DFT results

[GAM] Ge7 Se6 Te1 [C2/m]: formation energy = -0.06 eV per atom
[vdW-DF3-opt1] ordered SrRhGe0.5Si0.5 [P4mm] (remark: doubtful: it relaxed to a cell whose proportions differ from the given one's by over 8%): formation energy = -0.76 eV per atom
[MACE-MPA-0 (machine-learned potential)] Ag4 Au4 Cd1 [I4/mmm] (remark: without LO-TO splitting): highest zone-center phonon = 128 cm⁻¹
[optB86b-vdW] In1 Ir1 Mg1 Zr1 [F-43m]: electron effective mass = 1.04 electron masses
[DFT-PBEsol] CrV2MoO6 [R3], -0.8% biaxial strain in the (0001) plane: strain normal to the (0001) plane = 0.756 %
[WC] wolframite indium orthoniobate, +2% biaxial strain in the (001) plane: calculated smallest direct gap = 3.284 eV
[DFT-PBEsol] B2 O6 Sr1 Tl1 [R-3]: density of states within about 0.2 eV of the Fermi level = 0.483 states/eV per atom
[DFT-HSE06] Ag1 Au2 Cs1 Se2 [C2/m], C2/m order with 33% unlike pairs: volume = 35.0 Å³ per atom
[DFT-PBEsol] Be1 Hg2 S1 Se2 [Imm2]: volume = 23.2 Å³ per atom
[r2SCAN+rVV10] Cl4 H2 Si2 [P2_1/c]: calculated band gap = 4.96 eV
[DFT-HSE06] Cu2MgGeTe4 [I-4]: calculated band gap = 0.67 eV
[DFT-HSE06] Cr1 Mn3 Re2 [R-3m]: calculated band gap = 0.00 eV